formula, symmetry, case, functional, remark, "principal HFCC A(⁷³Ge), smallest in magnitude [MHz]", intermediate-magnitude principal value of the ⁷³Ge hyperfine tensor [MHz], largest-magnitude principal value of the ⁷³Ge hyperfine tensor [MHz]
diamond-cubic germanium, "Fd-3m, no. 227", "(N_Ge–V_Ge) defect complex, at the measured lattice, charge 0, spin 1/2, about Cs symmetry, nucleus: Ge with 4 Ge at 2.45 to 2.47 Å, 2.47 Å from the atom with the most spin, mean of 2 alike", HSE, "probably depends on the cell's size; sensitive to the k-mesh; rough, as it's sensitive to the k-mesh; the isotropic part lacks core polarization", -2.98, -3.87, -10.7